{"compound": "TaW2MoP4", "space_group": "P-6m2", "system": "(11-20) surface, 4.8 Å film", "method": "optB88-vdW", "work function Φ [eV]": 4.8}
{"compound": "Sr2HfBiO6", "space_group": "P21/c", "method": "r2SCAN+rVV10", "volume [Å3/atom]": 14}
{"compound": "Sn2Si6C7Ge", "space_group": "Cm", "system": "As substituting for C (site 2 of 7), 1 in 14", "method": "DFT (PBEsol)", "remark": "doubtful: the cell isn't fully relaxed", "DOS near EF (about ±0.4 eV) [states/eV per atom]": 0.131}
{"compound": "Be2Sn2PAs3", "space_group": "C2", "method": "DFT (LDA)", "mh* (harmonic average over directions) [m_0]": 0.157}
{"compound": "wurtzite lithium bromide", "method": "DFT (PBEsol)", "a-axis lattice constant [Å]": 4.138, "c lattice constant [Å]": 6.609, "ρ_calc [g/cc]": 2.943, "mean NN distance [Å]": 2.514, "minimum nearest-neighbour distance [Å]": 2.514, "measured": "LiBr (NaCl structure, Fm-3m): density 3.464 g/cm³"}
{"compound": "VCoNi3Si7", "space_group": "Amm2", "system": "Ga substituting for Si (site 3 of 5), 1 in 14", "method": "DFT (LDA)", "remark": "doubtful: it includes the strain energy of another functional's geometry", "ΔE_sub [eV]": 0.1}
{"compound": "Mn4AlC2As", "space_group": "P-6m2", "system": "(11-20) slab, 4.4 Å film", "method": "DFT (PBEsol)", "surface energy γ [J/m^2]": 2.2}
{"compound": "yttrium platinum borocarbide", "space_group": "I4/mmm", "method": "DFT (PBEsol)", "elastic stiffness c33 [GPa]": 382.6, "elastic stiffness c44 [GPa]": 61.67, "VRH Poisson's ratio": 0.324}
{"compound": "InAl4As2Sb3", "space_group": "Cm", "system": "(010) surface, 6.4 Å film", "method": "r2SCAN+SOC", "remark": "doubtful: it includes the strain energy of another functional's geometry", "surface energy γ [J/m^2]": 0.7}
{"compound": "Cu2ZnSiSSe3", "space_group": "Cm", "system": "(010) surface, 11.5 Å film", "method": "r2SCAN+rVV10", "electron affinity (EA) [eV]": 4.0}
{"compound": "Sc6O5", "space_group": "C2/m", "method": "OFR2", "DOS near EF (about ±0.4 eV) [states/eV per atom]": 0.480}
{"compound": "HfZr2Rh3", "system": "film with its surfaces parallel to the (001) planes, about 15 Å thick (on the ordered crystal's own axes), with Ni for the outermost Rh", "method": "DFT (PBEsol)", "DOS near EF (about ±0.2 eV) [states/eV per atom]": 0.682}